First-principles data

GW (G0W0@r2SCAN) run on gamma-MoNa2O4, start: r²SCAN finished: calculated band gap = 7.27 eV; vs experimental value: MoNa2O4 (Fd-3m): optical gap 4.57 eV (absorption edge from [F(R)hv]^2 plot, UV-Vis diffuse reflectance)
HSE06 run on GeS6Sn2 (space group P-31m) finished: calculated band gap = 2.04 eV
HSE06 run on Cs2CuHSe2 (space group C2/m) finished: calculated band gap = 2.61 eV
r2SCAN+D4 run on FOSc (space group Pmmn) finished: calculated band gap = 5.10 eV
HSE06 run on ordered Hf0.5Zr0.5O (space group Cm) finished: calculated band gap = 0.00 eV
r2SCAN+rVV10 run on AlLi3O4Sr (space group P1) finished: calculated band gap = 4.84 eV
r2SCAN run on Ba2ClF7Zn2 (space group P2_1/m) finished: calculated band gap = 5.24 eV
r2SCAN run on DyFeNiSi2 (space group I-4m2), no spin (remark: 4f levels left out) finished: calculated band gap = 0.00 eV
r2SCAN run on MnNaNi2O6 (space group C2) finished: calculated band gap = 0.65 eV
HSE06 run on TlGaF6 (space group R-3) finished: calculated band gap = 4.75 eV
HSE06 run on KHF2 (space group Pa-3) finished: calculated band gap = 9.16 eV
HSE06 run on HLiO (space group P4/nmm) finished: calculated band gap = 6.13 eV